1. Si(100)(2×1)-Cl, one Cl atop each dimer atom, etch step (*Ge)2SiCl2 → the surface without it + SiCl2(g) (SiCl2 leaving; once the site has reacted with 1 Cl2; Ge in place of three of the site's Si neighbours), surface unit cell of 1.18 nm²: rev-vdW-DF2//r2SCAN+rVV10 (remark: r2SCAN+rVV10 missed its lab check on barriers; includes the strain of a crowded layer; the saddle may be that of another motion) kinetic barrier 0.66 eV, ETS − E_products(ads) 0.06 eV, max_(i<j) (Ej − Ei) along the reaction path, including desorption 0.85 eV
2. SiOCH, modeled as methylated amorphous SiO2 with 2.8 Si-CH3 and 1.4 OH per nm², reaction O-H* + MoOCl4 → O-MoCl4(OH)*, 1.45 nm² surface unit cell: r2SCAN+rVV10 (remark: this method missed its lab check on barriers; one patch of a glass that a learned potential made; the slab may have a lower form) activation barrier from the adsorbed state 1.41 eV, transition-state level, with the zero of energy at the separated reactants 0.61 eV